Simulation summary

We ran r2SCAN on a CrB-type YGe(1 1 0) slab (11.8 Å thin film) and found that its work function is 2.33 eV. When a NbYSi(1 0 0) slab in P4/nmm, #129 (13.9 Å thin film) is calculated with HSE06, the work function is 3.79 eV. When an Al₅AuIrLa(1 0 0) slab in Imm2, #44 (10.3 Å thin film) is calculated with r2SCAN, the work function is 4.33 eV. We ran AM05 on a PdCo₅(1 1 0) slab in P4/mmm, #123 (3.6 Å thin film) and found that its work function is 4.52 eV. When an Al₂HfSc₄(10-11) slab in R-3m, #166 (8.2 Å thin film) is calculated with MS0, the work function is 2.87 eV. When a NiCo₂Rh(1 1 0) slab in P4mm, #99 (7.2 Å thin film) is calculated with rMS-RPBEl, the work function is 4.45 eV. When the (10-11) surface of MgAg3Ga3 in R-3 (12.2 Å film) is calculated with r2SCAN+D3(BJ), the work function is 4.15 eV. We ran HSE06 on a MoNb₁₀(0 0 1) slab in C2/m, #12 (18.5 Å thin film) and found that its work function is 3.77 eV. When a Ni₅Pd₄(1 1 0) slab in I4/mmm, #139 (11.0 Å thin film) is calculated with HSE06 (remark: doubtful: the run may have ended in a false, metastable or unconverged electronic or spin state), the work function is 4.57 eV. When a TaHfC₂(1 0 1) slab in P4/nmm, #129 (9.0 Å thin film) is calculated with PBEsol, the work function is 4.27 eV. When a (11-20) thin film of CoFeMn₂ (roughly 7 Å in thickness, outermost Mn sites occupied by Ni) is calculated with PBEsol (remark: doubtful), the work function is 4.32 eV. We ran HSE12 on a Zn₂AuY₃(11-20) slab in P-3m1, #164 (12.5 Å thin film) and found that its work function is 3.58 eV.